Calculated properties

monoclinic SnTeS4 [C2/m], 2D slab, N = 5 layers by HSE12 (remark: doubtful: the cell may not be fully relaxed) -> ionization potential 6.3 eV
cubic Ag26Ge [Fm-3m] by DFT (LDA) -> density of states within about 0.4 eV of the Fermi level 0.281 states/eV per atom
monoclinic CrPdPt3 [Cm] by DFT-PBEsol -> Poisson's ratio (Hill average) 0.278, longitudinal speed of sound in a polycrystal 4.397 km/s, transverse speed of sound in a polycrystal 2.437 km/s, elastic Debye temperature 333.1 K
W5As4, slab model of the (110) surface, about 14 Å thick, with antimony in place of the outermost arsenic by DFT-PBEsol -> work function 4.4 eV
orthorhombic Y2Ir4NiGa3 [C222], Zn-on-Ga substitution (4-fold site), 1-in-9 replacement by PET-MAD-S 1.6 (machine-learned potential) -> substitution energy 0.8 eV
hexagonal YScCTe [P6_3mc], neutral Te vacancy, 32-atom simulation cell by DFT-r2SCAN -> density of states within about 0.4 eV of the Fermi level 0.328 states/eV per atom
IrPTe [P213], (001) surface, 12.0 Å film by DFT-HSE06 -> calculated smallest direct gap 0.869 eV
LaPtAs [P63/mmc], Ag substituting for Pt, 1 in 8 by DFT-r2SCAN -> density of states within about 0.4 eV of the Fermi level 0.437 states/eV per atom
orthorhombic Nb3Ru [Cmcm], (110) slab, thickness t = 10.4 Å by DFT-HSE06 -> work function 3.5 eV
HfS [I41md], (110) surface, 17.9 Å film by HLE16 -> electron affinity 3.4 eV
triclinic Sn5PbO8 [P-1] by DFT-HSE06 (remark: doubtful: it includes the strain energy of another functional's geometry) -> energy of mixing from Sn3O4 and Pb3O4 in the P21/c structure 107.1 meV/atom
monoclinic Si4Ge3Sn [C2], C-on-Sn substitution, 1-in-6 replacement by DFT (LDA) -> substitution energy 0.7 eV